Computed values

bare TiN(100), ordered monolayer of the carboxylic acid C12H25NO2 (R-COOH → RCOO* + ½ H2, R = 11-aminoundecyl), 4.48 molecules per nm², 2 per cell
functional: optB88-vdW on rev-vdW-DF2 geometries
remark: not checked against measurements
grafting energy per molecule from the vapour onto the ungrafted surface (favourable when negative): -3.82 eV